Computed values

Compound	Space group	Case	Theory	Remark	Result
AgSn2Sb3	Cc	interstitial N	r2SCAN+rVV10	with the framework broken	E_bind (single N interstitial) -1.92 eV
BaZnBiAs	I4/mmm	N in an interstitial position (N_{i})	r2SCAN+rVV10	-	E_bind (single N interstitial) -0.94 eV; effective volume of one added nitrogen atom 14.7 Å³; Δμ_tot of the cell upon incorporation of a single N atom 0.00 μ_B
η-carbide Ti3NiAl2C	-	N in an interstitial position (N_{i})	DFT-r2SCAN	-	E_bind (single N interstitial) 3.26 eV; effective volume of one added nitrogen atom 1.3 Å³; Δμ_tot of the cell upon incorporation of a single N atom 0.00 μ_B
Hf3Sn	I4/mmm	interstitial N	DFT-r2SCAN	-	E_bind (single N interstitial) 3.04 eV; effective volume of one added nitrogen atom 5.0 Å³; Δμ_tot of the cell upon incorporation of a single N atom 0.00 μ_B
Y5ZrN6	C2/m	native N interstitial (N_{i})	DFT-r2SCAN	-	E_bind (single N interstitial) -1.37 eV; effective volume of one added nitrogen atom 10.3 Å³; Δμ_tot of the cell upon incorporation of a single N atom 0.00 μ_B
B20 CoSi	P213	interstitial N	DFT-r2SCAN	-	E_bind (single N interstitial) -2.86 eV; effective volume of one added nitrogen atom 10.5 Å³; Δμ_tot of the cell upon incorporation of a single N atom 0.00 μ_B
Nb3B2	P4/mbm	N in an interstitial position (N_{i})	DFT-r2SCAN	-	E_bind (single N interstitial) 0.26 eV; effective volume of one added nitrogen atom 7.1 Å³; Δμ_tot of the cell upon incorporation of a single N atom 0.00 μ_B
WMo	Fd-3m	interstitial N	DFT-r2SCAN	sensitive to the k-mesh	E_bind (single N interstitial) -0.89 eV
pentaniobium trisilicide	P6_3/mcm	N in an interstitial position (N_{i})	DFT-r2SCAN	-	E_bind (single N interstitial) 3.89 eV; effective volume of one added nitrogen atom -1.5 Å³; Δμ_tot of the cell upon incorporation of a single N atom 0.00 μ_B
In2Te	P-3m1	N in an interstitial position (N_{i})	r2SCAN+rVV10	-	E_bind (single N interstitial) -0.84 eV; effective volume of one added nitrogen atom 9.3 Å³; Δμ_tot of the cell upon incorporation of a single N atom 0.00 μ_B
Fe7Ni3	C2/m	N in an interstitial position (N_{i})	DFT-r2SCAN	-	E_bind (single N interstitial) -0.54 eV; effective volume of one added nitrogen atom 7.5 Å³; Δμ_tot of the cell upon incorporation of a single N atom -1.08 μ_B
TaFeSi2	Pbam	N in an interstitial position (N_{i})	DFT-r2SCAN	-	E_bind (single N interstitial) 0.70 eV; effective volume of one added nitrogen atom 4.0 Å³; Δμ_tot of the cell upon incorporation of a single N atom 0.00 μ_B
ordered Mg0.25Hg0.25Zn0.5Se	I-42m	N in an interstitial position (N_{i})	r2SCAN+rVV10	-	E_bind (single N interstitial) -3.01 eV; effective volume of one added nitrogen atom 9.3 Å³; Δμ_tot of the cell upon incorporation of a single N atom 1 μ_B
Nb3N	Pnma	native N interstitial (N_{i})	DFT-r2SCAN	-	E_bind (single N interstitial) 1.41 eV; effective volume of one added nitrogen atom 2.1 Å³; Δμ_tot of the cell upon incorporation of a single N atom 0.00 μ_B
Hf3BN2	Immm	native N interstitial (N_{i})	DFT-r2SCAN	-	E_bind (single N interstitial) -0.87 eV; effective volume of one added nitrogen atom 6.0 Å³; Δμ_tot of the cell upon incorporation of a single N atom 0.00 μ_B
Hf3Ge2	P4/mbm	N in an interstitial position (N_{i})	DFT-r2SCAN	-	E_bind (single N interstitial) 2.86 eV; effective volume of one added nitrogen atom 1.4 Å³; Δμ_tot of the cell upon incorporation of a single N atom 0.00 μ_B